(11-1) Pt3Ge surface in C2/m, Pt termination above PtGe / r2SCAN / Δz of surface Pt (positive away from the slab center) -0.17 Å